First-principles data

compound & space group & case & functional & remark & result \\
\hline
Ca2LaNbO6 & R3 & point defect Eu_Ca, under growth conditions most conducive to the defect, on the 3a site at (0, 0, 0) & r2SCAN with HSE06 band edges & - & formation energy with Fermi level at valence band top (charge +2) -3.71 eV; formation energy with Fermi level at valence band top (charge +1) -3.04 eV; formation energy with Fermi level at valence band top (charge 0) 0.11 eV \\
wurtsalt ZnZrN2 & P3m1 & Zr on Zn's site, in equilibrium with the phases into which the crystal would decompose & r2SCAN with HSE06 band edges & further charges may be stable & formation energy with Fermi level in mid gap 0.84 eV \\
Y5Fe2Te2 & Cmcm & (001)-oriented surface, outermost layer Te, subsurface Y & r2SCAN+rVV10 & - & surface energy 0.7 J/m2 \\
double perovskite Ca2AlTaO6 & - & (001)-oriented surface, outermost layer 2 O, subsurface AlTa and, on the other side, outermost layer Ca2O2, subsurface 2 O & r²SCAN & - & mean surface energy 1.47 J/m²; filled surface states above valence top 1.11 eV; mean tensile surface stress averaged over directions 1.9 N/m \\
platinum silicide & P4/nmm & (110)-oriented surface, outermost layer PtSi, subsurface PtSi & r²SCAN & - & tensile surface stress averaged over directions 4.0 N/m \\
Heusler ScNi2Al & - & (110)-oriented surface, outermost layer ScNi2Al, subsurface ScNi2Al & r²SCAN & - & work function 3.9 eV \\
Mn2CoSn & Imm2 & Ca at infinite dilution & r²SCAN & it replaces Co; with a chemical potential of -0.48 eV for the replaced atom & heat of solution from its element 0.76 eV \\
Cd2Ge2As3P & C2 & point defect H_i, in the growth regime where the defect forms most readily & r2SCAN+rVV10 with HSE06 band edges & - & formation energy with Fermi level at valence band top (charge +1) 0.88 eV; formation energy with Fermi level at valence band top (charge 0) 1.69 eV; formation energy with Fermi level at valence band top (charge -1) 2.65 eV \\
FeTa3S6 & P6322 & (10-11) surface, ending in S over Ta, S, S, Ta, S and Fe & r²SCAN & - & work function 4.5 eV \\
HfSnO4 & Cmmm & point defect Al_Sn, in the growth regime where the defect forms most readily & r2SCAN with HSE06 band edges & further charges may be stable & formation energy with Fermi level at valence band top (charge +1) 2.25 eV; formation energy with Fermi level at valence band top (charge 0) 2.21 eV; formation energy with Fermi level at valence band top (charge -1) 3.18 eV \\
Sr3Al3Ge2SbO14 & P321 & Mg on Al's site & r2SCAN with HSE06 band edges & further charges may be stable & unpaired electrons (charge 0) 1; unpaired electrons (charge -1) 0.00 \\
Ni5O8 & C2/m & (100)-oriented surface, outermost layer Ni, subsurface 4 O & r2SCAN+U & - & outer atoms move out from slab middle (Ni) -0.41 Å \\
Hg2P2O7·2H2O & P-1 & point defect In_Hg, lattice site 2i, frac. coords [0.26, 0.64, 0.26] & r2SCAN with HSE06 band edges & further charges may be stable & zero phonon line (hole capture at charge 0) 3.06 eV; relaxation energy (hole capture at charge 0) 1.32 eV; mean phonon energy (hole capture at charge 0) 60 meV; classical barrier to nonradiative capture (hole capture at charge 0) 0.58 eV; emission peak if radiative (hole capture at charge 0) 1.74 eV; emission width at 300 K (hole capture at charge 0) 0.73 eV \\
xenotime erbium phosphate & - & point defect O_i & HSE06 & 4f levels left out & transition level above valence band (+1/0) 0.96 eV; transition level below conduction band (+1/0) 7.13 eV; transition level above valence band (0/-1) 3.92 eV; transition level below conduction band (0/-1) 4.16 eV; transition level above valence band (-1/-2) 4.43 eV; transition level below conduction band (-1/-2) 3.65 eV \\
CuAlSSe & I-42d & randomly mixed alloy & HSE06 & - & calculated band gap 2.7 eV \\
ZnBeSe2 & I-42d & point defect F_Se, in the growth regime where the defect forms most readily & r2SCAN with HSE06 band edges & - & formation energy with Fermi level in mid gap 2.24 eV \\